Compound & Case & Theory & Remark & XPS chemical shift of Cl 2p3/2 vs. Cl bonded to 3 F in ClF3(g) [eV] & Cl 2p3/2 BE shift due to final-state effects, referenced to Cl with 3 bonded F neighbors in ClF3 vapor [eV] \\
\hline
a-HfO2 with F coverage of 6.7 nm⁻² & Cl atom (in ClF; bonded to F) of reacted ClF3 (split into ClF2 (on Hf) and F (on Hf)), surface coverage 0.84 nm⁻² & r2SCAN ΔSCF on r2SCAN+rVV10 geometries & not checked against measurements; one small patch, and a learned potential made the glass; the surface is metastable, as it has a lower form; other products may be lower; less sure, as electrons probably drifted into a level that the hole pulls down & -6.53 & -1.94 \\